Computed values

1. bare Mo(110) versus amorphous Si3N4 with 4.3 NH2 and 4.3 NH per nm², initial uptake of tetrakis(dimethylamido)molybdenum after the inhibitor acetic acid (100 Pa; a full layer wherever it stays), partial pressure of the precursor: 10 Pa: transition-state theory on r2SCAN+rVV10 (no better than guessing on published processes) (remark: this method missed its lab check on sticking probabilities; first steps on ideal surfaces, not a film's selectivity; one patch of a glass that a learned potential made; the reference surface relaxed to a lower form; the slab has a lower form; this approach missed its lab check on selectivity; uptake on Si3N4 may be too low) log10 of the uptake selectivity for Mo(110) over Si3N4 (ratio of rates) at 150 °C 11.1